Computed values

Q: What does DFT-r2SCAN give for Zr₆CoAs₂ [P6̄2m, no. 189]?
A: The plasma frequency ωp is 3.24 eV, the √⟨v_F²⟩ is 3.23 ×10⁵ m/s, the ρ·λ is 15.7 ×10⁻¹⁶ Ω m², the smallest principal plasma frequency is 2.09 eV, the largest intraband plasma frequency is 4.77 eV and the ρ × λ (best axis) is 7.55 ×10⁻¹⁶ Ω m².

Q: What does DFT-r2SCAN give for YAlB₄ [Pbam, no. 55]?
A: The plasma frequency ωp is 4.02 eV, the √⟨v_F²⟩ is 7.44 ×10⁵ m/s, the ρ·λ is 24.2 ×10⁻¹⁶ Ω m², the smallest principal plasma frequency is 3.19 eV, the largest intraband plasma frequency is 5.29 eV and the ρ × λ (best axis) is 14.8 ×10⁻¹⁶ Ω m².

Q: What does DFT-r2SCAN give for Y₃Au₂In₂ [Cmmm, no. 65]?
A: The plasma frequency ωp is 3.47 eV, the √⟨v_F²⟩ is 4.54 ×10⁵ m/s, the ρ·λ is 20.7 ×10⁻¹⁶ Ω m², the smallest principal plasma frequency is 2.34 eV, the largest intraband plasma frequency is 3.94 eV and the ρ × λ (best axis) is 16.4 ×10⁻¹⁶ Ω m².

Task: estimate the DFT-r2SCAN result for Ni₂Al₅ [C2/c, no. 15].
Answer: plasma frequency ωp 4.36 eV, √⟨v_F²⟩ 6.24 ×10⁵ m/s, ρ·λ 17.3 ×10⁻¹⁶ Ω m², smallest principal plasma frequency 3.69 eV, largest intraband plasma frequency 5.01 eV and ρ × λ (best axis) 14.1 ×10⁻¹⁶ Ω m²